crystal, system, theory, remark, scatter (1σ) of the core-level Ga 2p binding-energy shift (over 24 sites where that is Ga) [eV]
amorphous InGaZnO4, nearest metal to an H on metal at an O vacancy holding one H (charge -1; with two electrons trapped on metals), HSE06 ΔSCF on r2SCAN geometries, not checked against measurements; a learned potential made the glass; most sites may ionize in a larger cell; some sites aren't minima in HSE06; some sites include a lasting rearrangement of the glass; most sites are probably less stable than at charge +1, 0.22